Calculated properties

DFT-r2SCAN predicts that c-Ge (Fd-3m) containing 1.4×10²¹ Pb atoms per cm³ on lattice sites (3.12 at.%) (neutral dopants in a periodic supercell, undoped r2SCAN lattice parameters) (remark: not checked against measurements) has a calculated change in the band gap from the dopants' lattice strain alone of -0.070 eV. RPBE predicts that an N dangling bond (backed by two Al and one Ga) near the interface of SiO2 on the polar faces of Al0.25Ga0.75N (0.8 Å into the Al0.25Ga0.75N from interface 2, the N face, (000-1), of Al0.25Ga0.75N against SiO2, total charge 0, reaction: N• + H2 → N-H + H) (remark: one path at one site in one model; not checked against measurements) has an energy of the initial state relative to the neutral dangling bond alone and H2 in the gas of 1.09 eV, an energy of the transition state relative to the neutral dangling bond alone and H2 in the gas of 1.09 eV, an energy of the final state relative to the neutral dangling bond alone and H2 in the gas of 0.69 eV and a reaction energy from separated reactants to separated products of 0.07 eV. r2SCAN + T-matrix and Boltzmann transport predicts that a substitutional hydrogen impurity at the nitrogen site in 2H-aluminum nitride (direction-averaged, q = +2, n_def = 1e20 cm⁻³, carrier-phonon scattering not included) (remark: this method missed its lab check on dopants that give free carriers; the defect's scattering is probably a little low) has a lattice thermal conductivity at 200 K of 260 W/(m K), a lattice thermal conductivity at 400 K of 124 W/(m K) and a lattice thermal conductivity at 600 K of 86.2 W/(m K). r2SCAN + transition-state theory with r2SCAN vibrations predicts that the Al adatom on Al-terminated P21/m AuAl(001) (ideal cut, lowest-energy termination, cell with β = 92°) (remark: this method missed its lab check on pure metals' adatoms; its lowest form is Al on Au's site plus Au adatom; may include the magnetism of the slab's underside; this ideal face wouldn't be stable in equilibrium) has a log10 of the defect's own diffusion coefficient in cm²/s at 300 °C (along [010]) of -5.6. rev-vdW-DF2 gives the band of the O-C stretch of CH3 bonded to O (the lower in wavenumber of 2 such; 2 modes per cell) at the reacting site after the step O-H* + Hf(OMe)4 → O-Hf(OMe)3* + MeOH on hydroxylated monoclinic HfO2(-111) with terminal and bridging OH densities of 2.3 and 2.3 nm⁻² respectively (1.3 nm² surface cell) (remark: the product may have lower forms) a mean length of the stretching bonds of 1.438 Å. transition-state theory on r2SCAN+rVV10 predicts that the etch step (*O)2SiF2 + H2O(g) → (*O)SiF2(OH) + *OH (H2O breaking the Si-O back bond; once the site has reacted with 1 HF) on α-cristobalite SiO2(101) with a surface fluorine density of 4.9 nm⁻² (cell area 1.63 nm²) (remark: this method missed its lab check on barriers; a lower path may exist) has a log10 of the rate of crossing the barrier in s⁻¹ (from the gas at 1 Torr, per free site, 25 °C) of -11.3, a log10 of the rate of crossing the barrier in s⁻¹ (from the gas at 1 Torr, per free site, 250 °C) of -5.6, a log10 of the rate of crossing the barrier in s⁻¹ (from the gas at 1 Torr, per free site, 600 °C) of -2.4, a log10 of the rate constant of crossing the barrier in s⁻¹ (from the adsorbed state, 25 °C) of -6.4, a log10 of the rate constant of crossing the barrier in s⁻¹ (from the adsorbed state, 250 °C) of 1.1 and a log10 of the rate constant of crossing the barrier in s⁻¹ (from the adsorbed state, 600 °C) of 5.1. RPBE-D3//r2SCAN+rVV10 gives HCl on GaN(0001), top Ga atoms three-quarters NH2-terminated and one-quarter NH3-terminated (molecularly adsorbed at 0.95 per nm²) (remark: not checked against measurements; the slab has an unscreened polarization field; at best metastable, as a reacted form is lower in r2SCAN+rVV10) an adsorption energy (negative if bound) of -0.14 eV. harmonic transition-state theory on RPBE//rev-vdW-DF2 predicts that the reaction SiHF3* → SiHF2* + F* on W(110) (remark: it probably has a faster way to split; the saddle is mainly another motion than the bond's breaking) has a log10 of the backward rate constant in s⁻¹ (300 °C, per site at unit coverages) of -0.4 and a log10 of the reaction probability per collision from the gas (300 °C) of -10.5. LAK + Landauer transport predicts that N impurity at the hcp Ru (20-21)[1-210] symmetric tilt GB (solute in interstitial positions, 4.18 per nm² of boundary area) (remark: the same calculation in r2SCAN missed its lab check on pure metals' clean boundaries; may not be converged) has a specific resistance added to the clean boundary's of 0.074 fΩ m², a specific resistance of 0.540 fΩ m², a mean electron reflection probability of 44.8 % and a Landauer conductance per area of 0.8294 ×10¹⁵ S/m². r2SCAN on HSE06 geometries predicts that a missing oxygen atom neighboring a substitutional carbon impurity at the oxygen site in monoclinic zirconium dioxide (q = +1, S = 1/2, 4-fold and 3-fold coordinated O sites with mean Zr–O distances of 2.21 and 2.09 Å, approximate C1 symmetry) (remark: this charge is never the stable one) has a net spin on all the C atoms of 0.68 electrons, a net spin on all the O atoms of 0.21 electrons and a net spin on all the Zr atoms of 0.11 electrons. HSE06 on r2SCAN geometries gives an O atom (bonded to 4 Zn; 3.27 Å from the defect) at interstitial H (charge +1; as a hydroxyl; nearest metals Zn at 2.4 Å, Zn at 2.5 Å, Zn at 2.7 Å, Ga at 2.9 Å and In at 2.9 Å) in a-InGaZnO (In:Ga:Zn = 1:3:6) (remark: such values missed their lab check; a learned potential made the glass) a quadrupole coupling C_Q of ¹⁷O of -0.49 MHz. r2SCAN+rVV10 predicts that the band of the Hf-Cl stretch of Cl bonded to Hf (mixed with the motion of the slab's own bonds; 2 modes per cell) at the reacting site after the step Si-H* + HfCl4 → Si-HfCl3* + HCl on (0001) face of 4H-SiC with each surface silicon capped by a single hydrogen atom (1.0 nm² surface cell) (remark: the product may have lower forms; less sure, as it couples to atoms that were held) has a harmonic wavenumber (intensity-weighted mean) of 374 cm-1 and a harmonic wavenumber with D in place of H of 373 cm-1. DFT-HSE06 gives polar orthorhombic (Pca21) HfO2 with Al on 3.12% of the cation sites and Ta on 3.12% of the cation sites (mechanically free, single Hf30AlTaO64 SQS, monodomain, long axis as 1, polarization as 3, sign of P taken from the fluorite reference) (remark: not checked against measurements) a piezoelectric constant d33 of -1.7 pm/V, a piezoelectric constant d31 of -5.9 pm/V, a piezoelectric constant d32 of -1.3 pm/V, a piezoelectric constant d15 of -5.0 pm/V, a piezoelectric constant d24 of 5.9 pm/V and a piezoelectric constant d33,f of a clamped film (along c) of -3.47 pm/V. ωB97M-V/SMD//B3LYP-D4 with 12 explicit outer waters predicts that the aqueous half-reaction [Pd(OH)4(H2O)2] + 2 e⁻ ⇌ [Pd(OH)4]²⁻ + 2 H2O (remark: the method's mean absolute error on like measurements is 0.19 V) has a standard reduction potential vs SHE of 1.01 V. RPBE//r2SCAN+rVV10 gives the reaction In(OiPr)* + iPrOH(g) → In(OiPr)2* + H* (on O) at a top In atom (originally bonded to 5 O) on bare bixbyite In2O3(111) (1.78 nm² cell) (remark: not checked against measurements; a state may be metastable) a reaction energy of the ligand's uptake of -0.41 eV. harmonic transition-state theory on RPBE//rev-vdW-DF2 predicts that *AlClF → *AlCl + *F on the Al/Ir-terminated IrAl(110) facet has a log10 of the forward rate constant in s⁻¹ (200 °C) of 1.7, a log10 of the forward rate constant in s⁻¹ (300 °C) of 3.7, a log10 of the forward rate constant in s⁻¹ (400 °C) of 5.1 and a log10 of the backward rate constant in s⁻¹ (300 °C, per site at unit coverages) of 9.2. HSE06 ΔSCF on r2SCAN geometries gives a Ga atom (with a share of the trapped electrons; neighbours O at 1.86, 1.88 and 2.03 Å; nearest metal Zn at 2.42 Å; 1.43 Å from the defect) at an O vacancy (charge 0; the missing O was bonded to 1 Ga and 2 Zn; nearest metals Ga at 1.4 Å, Zn at 1.8 Å, Ga at 2.9 Å, Zn at 3.1 Å and Ga at 3.8 Å) in InGaZnO4 (amorphous, low density, 5.53 g/cm³) (remark: not checked against measurements; a learned potential made the glass) a core-level Ga 2p binding-energy shift (relative to its element's mean in the defect-free film) of -0.87 eV. ωB97M-V//ωB97X-D3(BJ) gives SnF(NH2)⁻(g) → SnF(g) + NH2⁻(g) (remark: not checked against measurements) a dissociation energy at 0 K of 3.20 eV. PBEsol on HSE06 geometries gives the cobalt interstitial neighboring aluminum on a lattice site in diamond cubic silicon in Fd-3m, no. 227 (charge 0, spin 1, about C3v symmetry, nucleus: Si with 4 Si at 2.36 to 2.39 Å and 1 Co at 2.77 Å, 2.77 Å from the atom with the most spin, mean of 3 alike) (remark: the isotropic part lacks core polarization) an isotropic ²⁹Si hyperfine coupling a of -9.57 MHz and an axial ²⁹Si hyperfine coupling b (A∥ = a + 2b) of -1.28 MHz. DFT-r2SCAN predicts that L12 TiRh3 has a lattice constant a of 3.8211 Å. Experiment gives it a = 3.821 Å (AuCu3 type). DFT-r2SCAN gives missing O atom near the interface of amorphous Al2O3 with amorphous InGaZnO4 (1.2 Å deep in the a-Al2O3 layer measured from interface 1, bonded to 2 Al and 1 Ga) (remark: one site in one model; includes a wider rearrangement of the stack; not converged with the cell's size; a lower structure may be missing; the same calculation in HSE06 missed its lab check) an effective correlation energy U (charge +1) of -1.57 eV. r2SCAN+rVV10//rev-vdW-DF2 predicts that NH2* → NH* + H* on Si-terminated tetragonal MoSi2(112) with 16.9 preadsorbed Si atoms/nm² (supercell area of 1.24 nm²) (remark: the same calculation in rev-vdW-DF2 missed its lab check on clean surfaces' barriers; the surface itself rearranges; the layer rearranges into a lower form than its reference; the layer has a lower arrangement that the search missed) has a reverse activation barrier from the separately adsorbed products of 2.24 eV. HSE06 on r2SCAN+rVV10 geometries predicts that the 180° domain wall on the (100) plane in tetragonal PbTi0.667Zr0.333O3 (random solid solution, one 180-site model) (remark: not checked against measurements; the walls aren't all flat; the path didn't fully converge; may not be converged with the cell's length) has a mean barrier for the wall to move one step, held flat of 63 mJ/m². transition-state theory on r2SCAN+rVV10 gives the reaction N-H* + AlHMe2 → N-AlMe2* + H2 (AlHMe2 = hydridodimethylaluminium) on amorphous Si3N4 surface with 4.3 NH2 nm⁻² and 4.3 NH nm⁻² (surface cell area 1.16 nm², p = 10 Pa) (remark: this method missed its lab check on sticking probabilities; a higher saddle may lie on the way; its edge-sharing tetrahedra may be unusually reactive; one patch of a glass that a learned potential made; the slab has a lower form) a log10 of the net rate per site in s⁻¹, ignoring competing reactions (150 °C) of 4.5, a log10 of the net rate per site in s⁻¹, ignoring competing reactions (250 °C) of 4.5, a log10 of the net rate per site in s⁻¹, ignoring competing reactions (350 °C) of 4.4 and a log10 of the net rate per site in s⁻¹, ignoring competing reactions (450 °C) of 4.4.